Computed values

At the r2SCAN level, Ta2SeS2 in P2_1/m, monoclinic shows an average Bader volume of Ta of 13.6 Å3, an average Bader volume of Se of 23.8 Å3 and an average Bader volume of S of 21.8 Å3.
At the r2SCAN+rVV10 level, KBrCl2 in P2_1/c, monoclinic shows an average Bader volume of K of 20.8 Å3, an average Bader volume of Br of 33.0 Å3 and an average Bader volume of Cl of 31.3 Å3.
According to r2SCAN, SrPd2SnP in P4/nmm, tetragonal has an average Bader volume of Sr of 18.0 Å3, an average Bader volume of Pd of 20.6 Å3, an average Bader volume of Sn of 22.8 Å3 and an average Bader volume of P of 19.2 Å3.
According to r2SCAN+rVV10, InSnCl3 in R-3, rhombohedral has an average Bader volume of In of 29.2 Å3, an average Bader volume of Sn of 27.9 Å3 and an average Bader volume of Cl of 31.4 Å3.
According to r2SCAN, Nb4GeC2S in P-6m2 has an average Bader volume of Nb of 12.6 Å3, an average Bader volume of Ge of 20.2 Å3, an average Bader volume of C of 11.7 Å3 and an average Bader volume of S of 18.8 Å3.
According to r2SCAN+rVV10, anti-Th3P4-type La4Sb3 has an average Bader volume of La of 25.6 Å3 and an average Bader volume of Sb of 41.3 Å3.
According to r2SCAN, Ti2PtN in R-3m, rhombohedral has an average Bader volume of Ti of 8.9 Å3, an average Bader volume of Pt of 21.9 Å3 and an average Bader volume of N of 10.9 Å3.
According to r2SCAN, ZrNbFe2 in Fm-3m, cubic has an average Bader volume of Zr of 13.5 Å3, an average Bader volume of Nb of 16.0 Å3 and an average Bader volume of Fe of 15.9 Å3.
At the r2SCAN level, Ti5Ru4Rh in P4/mmm shows an average Bader volume of Ti of 9.2 Å3, an average Bader volume of Ru of 19.7 Å3 and an average Bader volume of Rh of 19.7 Å3.
According to r2SCAN+rVV10, Y2MnCo in R3m, rhombohedral has an average Bader volume of Y of 24.8 Å3, an average Bader volume of Mn of 20.8 Å3 and an average Bader volume of Co of 22.6 Å3.
According to r2SCAN, BaTcF6 in R-3, rhombohedral has an average Bader volume of Ba of 23.1 Å3, an average Bader volume of Tc of 10.4 Å3 and an average Bader volume of F of 13.6 Å3.
At the r2SCAN level, TaMn2Fe5 in I4/mmm, tetragonal shows an average Bader volume of Ta of 14.2 Å3, an average Bader volume of Mn of 12.5 Å3 and an average Bader volume of Fe of 12.9 Å3.